At the HSE06-D3(BJ)//r²SCAN+rVV10 level, the etch step (*Si)2(*SiF)SiF + MeOH(g) → (*Si)2(*SiF)Si(OCH3) + HF(g) (MeOH replacing F) on (100) silicon with a 2×1 dimer reconstruction and every dimer atom singly F-terminated (simulation box with 1.18 nm² in-plane area) (remark: its k-points omit Γ, so the gap may be too wide) shows a calculated gap of the thin slab with its surface states (before the step) of 1.88 eV, a highest occupied level of the slab (before the step, relative to vacuum) of -7.13 eV, a lowest unoccupied level of the slab (before the step, relative to vacuum) of -5.25 eV, a calculated gap of the thin slab with its surface states (at the transition state) of 1.88 eV, a calculated gap of the thin slab with its surface states (after the step, with any gaseous product gone) of 1.88 eV and a highest occupied level of the slab (after the step, with any gaseous product gone, relative to vacuum) of -6.63 eV.
According to ωB97M-V/SMD//B3LYP-D4, the second intermediate in the aqueous cleavage of the B-O bond of BF2-OSi(OH)3 (a cluster model of borosilicate glass) by H3PO4 (3 further explicit waters, etchant at 1 mol/L, associative path; at this point: adduct) has a B-O Wiberg bond order (bond to the leaving group) of 0.60, an intrinsic atomic orbital charge on the central B of 1.03 e and an intrinsic atomic orbital charge on the leaving O of -0.76 e.
At the DFT (PBEsol) level, wurtzite AlN with In on 8.33% of the cation sites, with the dopants confined to every second basal plane (stress-free, Al44In4N48 cell, uniform polarization reversal through the layered hexagonal structure) (remark: not checked against measurements) shows a switching barrier of 247.5 meV per formula unit, an energy of the reversed state relative to the start, with the dopants left in place of 0.0 meV per formula unit and a spontaneous polarization (half the charge switched along c) of 132.0 μC/cm².
According to DFT (PBEsol), Σ3 (7 7 1̄1)/(5̄ 5̄ 13)[11̄0] asymmetric tilt grain boundary in fcc Ir (remark: the same calculation in r2SCAN missed its lab check) has a grain boundary energy of 1.406 J/m².
According to r²SCAN-D4//ωB97X-D3(BJ), the separation of gas-phase In(PH₃) into neutral In and PH₃ fragments (remark: not checked against measurements) has a bond dissociation energy at 0 K of 0.20 eV.
According to DFT (r2SCAN), O substituting for Pd in an off-center position in palladium monosilicide (Pnma, No. 62) (remark: not checked against measurements) has a formation energy relative to that of O's most stable site (extreme Pd-rich limit, where a native defect costs no energy) of 0.35 eV, a formation energy relative to that of O's most stable site (extreme Si-rich limit, where a native defect costs no energy) of 0.00 eV and a formation energy relative to that of O's most stable site (chemical potentials midway between their two extremes) of 0.00 eV.
According to r²SCAN+rVV10, cluster of 6 Ti atoms on Ta(110) (unreacted on the surface) (remark: this method missed its lab check) has an energy of the heaped or upright form less the flat-lying form of 1.57 eV.
At the PBE0-D3(BJ)//ωB97X-D3(BJ) level, gaseous Mn(CO)2 (name: dicarbonylmanganese) (remark: not checked against measurements) shows a vertical ionization energy of 7.00 eV and a vertical electron affinity of 0.53 eV.
At the hybrid DFT (HSE06) level, magnesium atom replacing tungsten in a free-standing 2H-WS₂ monolayer (remark: not checked against measurements) shows a formation energy when neutral (from hcp Mg and bcc W) of 3.74 eV.
According to r²SCAN on r²SCAN+rVV10 geometries, an F atom (bonded to Mg of the surface; accepting an H bond from O) of reacted HF (split into F (on Mg) and H (on O)) on clean (100)-oriented MgO surface (coverage = 0.71/nm2) (remark: other products may be lower) has a Bader charge of F (ground state) of -0.84 e, a Bader charge of F (with the core hole, counting its charge) of -0.01 e and an adsorbate's gain of Bader electrons with the core hole (which overstates the charge transfer) of 0.16.
At the DFT (r2SCAN) level, a vacancy on the Li sublattice (VLi) in lithium aluminide (Fd3̄m, No. 227) (remark: not checked against measurements) shows a migration volume of 3.4 Å³, a Vineyard attempt frequency of 2.6 THz and a magnitude of the saddle's imaginary frequency of 3.1 THz.
At the r²SCAN+rVV10 level, tetragonal Hf₀.₅Zr₀.₅O₂ (P42/nmc) with cation sites 6.25% occupied by Y and O sites 1.56% vacant for compensation and 1.56% vacant uncompensated (stress-free, Hf₁₅Zr₁₅Y₂O₆₂ SQS supercell, one configuration) shows an effective coordination number of O of 3.4 and a mean bond length of O of 2.157 Å.